DFT results

According to rev-vdW-DF2, Al(CH₂CHCH₂)(C₂H₅)₂* → Al(C₂H₅)₂* + CH₂CHCH₂* on Al/Rh-terminated RhAl(110) has a breaking Al-C bond distance at the TS of 2.97 Å, an imaginary frequency of the transition state (magnitude, rigid slab) of 96 cm-1, a Bader charge on the adsorbate in the transition state (net) of 0.07 e and a zero-point energy correction to the forward activation energy of -0.04 eV.